First-principles data

[r2SCAN+rVV10] Cu/Al(111) (single adatom, 1.5% biaxial tensile strain): adatom–Al bond length (shortest) at the most stable site = 2.37 Å, height h at the preferred adsorption site, above the top atom of the clean surface = 1.60 Å, net atomic charge from Bader analysis at the most stable site = -1.23 e, absolute value of the Hirshfeld-projected spin moment on the adatom, most stable site = 0.00 Bohr magnetons, E_hcp − E_fcc = -0.003 eV